r2SCAN on r2SCAN+rVV10 geometries gives a surface Al atom (bonded to F and 4 O, and to F of the adsorbate; 1.8 Å below the adsorbate-free surface's top heavy atom) beside intact adsorbed CHF3 on amorphous Al2O3 surface with F at an areal density of 7.2 atoms/nm² (θ = 0.90 nm⁻²) (remark: one small patch, and a learned potential made the glass; the surface is metastable, as it has a lower form) an initial-state Bader charge of Al (no core hole) of 2.53 e and a Bader charge of Al with the core hole (hole charge included) of 3.00 e.